- tetragonal Bi2OS2 (space group No. 129), +3% (110) biaxial strain, out-of-plane dimension fixed: HSE06+D3 min. optical phonon freq. at Γ (imag. as negative) -119.0 cm-1
- tetragonal yttrium lutetium vanadium oxide YLuV2O8 (space group No. 82), same cell size and shape as LuInV2O8: PET-OMat-S (machine-learned potential) min. optical phonon freq. at Γ (imag. as negative) 125.9 cm-1
- tetragonal iridium oxide IrO2 (space group No. 136): MACE-MPA-0 (machine-learned potential) min. optical phonon freq. at Γ (imag. as negative) 132.2 cm-1
- tetragonal Ba-Sr-Ga-Al compound BaSrGa2Al2 (space group No. 99): GGA-PBEsol min. optical phonon freq. at Γ (imag. as negative) 75.14 cm-1, phonon-limited basal-plane resistivity at 300 K 27.52 uOhm cm, c-axis resistivity due to electron-phonon scattering at 300 K 147.6 uOhm cm, λ 0.218, electron MFP at 300 K 12.42 nm
- Cd2Hg2ZnSe5 (space group Cm): SG4 min. optical phonon freq. at Γ (imag. as negative) 21.74 cm-1
- hexagonal Ta-Cr compound Ta4Cr3 (space group No. 191): PET-OMat-S (machine-learned potential) min. optical phonon freq. at Γ (imag. as negative) 99.06 cm-1
- trigonal HfZr2Se3Te3 (space group No. 156), external pressure of 4.5 GPa: rVV10 min. optical phonon freq. at Γ (imag. as negative) 29.83 cm-1
- orthorhombic Ga5N2As3 (space group No. 44), same cell size and shape as Ga5N2P3: r²SCAN min. optical phonon freq. at Γ (imag. as negative) 57.09 cm-1
- orthorhombic hafnium titanium nitride Hf2TiN3 (space group No. 71): r²SCAN min. optical phonon freq. at Γ (imag. as negative) 131.9 cm-1
- rhombohedral ZnAlSbTe (space group No. 160), ε_[1-100] = -1%, uniaxial: GGA-PBEsol min. optical phonon freq. at Γ (imag. as negative) 43.29 cm-1
- Mg2Cd4S5Se (space group Pmm2): MACE-MPA-0 (machine-learned potential) min. optical phonon freq. at Γ (imag. as negative) 32.93 cm-1
- NiAs-type ScTe, +3% [11-20] uniaxial strain, lateral dimensions fixed: GGA-PBEsol min. optical phonon freq. at Γ (imag. as negative) 114.8 cm-1